Simulation summary

Mg2Sc2Au4B in I4/mmm
functional: r2SCAN+SOC
D(E) averaged from about 0.2 eV below to about 0.2 eV above E_F: 0.507 states/eV per atom

BaPtGaSn2 in I4mm
functional: HSE06
D(E) averaged from about 0.2 eV below to about 0.2 eV above E_F: 0.292 states/eV per atom

MnFePt2 in I-4m2
functional: r2SCAN
D(E) averaged from about 0.2 eV below to about 0.2 eV above E_F: 0.466 states/eV per atom
mean Fermi velocity ⟨v_F⟩: 4.676 10⁵ m/s
spin polarisation of the electronic states near the Fermi level: 39.50 %
maximum local spin moment: 4.029 μ_B

WMoPt2 in Pmmm
functional: r2SCAN
D(E) averaged from about 0.2 eV below to about 0.2 eV above E_F: 0.746 states/eV per atom
mean Fermi velocity ⟨v_F⟩: 3.824 10⁵ m/s
VRH shear modulus G: 153.3 GPa
Young's modulus (Voigt–Reuss–Hill average): 394.4 GPa
Poisson's ratio from the Hill-averaged bulk and shear moduli: 0.286
longitudinal sound velocity v_l (polycrystalline): 5.302 km/s

YZr2Cu in P4mm
functional: HSE06
D(E) averaged from about 0.2 eV below to about 0.2 eV above E_F: 0.713 states/eV per atom
mean Fermi velocity ⟨v_F⟩: 3.150 10⁵ m/s

Nb2GaP in R-3m
functional: HSE12
D(E) averaged from about 0.2 eV below to about 0.2 eV above E_F: 0.446 states/eV per atom
mean Fermi velocity ⟨v_F⟩: 5.340 10⁵ m/s

Mg2Ge in P4/nmm
functional: PBEsol
D(E) averaged from about 0.2 eV below to about 0.2 eV above E_F: 0.286 states/eV per atom
isotropically averaged Drude plasma energy: 4.486 eV
Drude ħω_p (ab-plane component): 5.024 eV
intraband plasma energy for polarisation parallel to the c axis: 3.144 eV
mean ρ_0 × λ over crystal directions: 18.73 10⁻¹⁶ Ω m²
resistivity–mean free path product in the basal plane: 15.23 10⁻¹⁶ Ω m²

cubic TiAl3
functional: HSE06
D(E) averaged from about 0.2 eV below to about 0.2 eV above E_F: 0.455 states/eV per atom
mean Fermi velocity ⟨v_F⟩: 6.404 10⁵ m/s

TiNbCN in I-4m2
functional: HSE03
D(E) averaged from about 0.2 eV below to about 0.2 eV above E_F: 0.300 states/eV per atom

BaAuIn3 in I4mm
functional: PBEsol+D3(BJ)
D(E) averaged from about 0.2 eV below to about 0.2 eV above E_F: 0.409 states/eV per atom

Sn2VS3Se3 in P3m1, at a pressure of 1 GPa
functional: rVV10
D(E) averaged from about 0.2 eV below to about 0.2 eV above E_F: 0.410 states/eV per atom
spin polarisation of the electronic states near the Fermi level: 76.53 %
maximum local spin moment: 1.329 μ_B

PtRhSi in F-43m
functional: PBEsol
D(E) averaged from about 0.2 eV below to about 0.2 eV above E_F: 0.324 states/eV per atom
mean Fermi velocity ⟨v_F⟩: 9.049 10⁵ m/s
VRH shear modulus G: 84.84 GPa
Young's modulus (Voigt–Reuss–Hill average): 227.2 GPa
C11: 436.2 GPa
C12: 134.4 GPa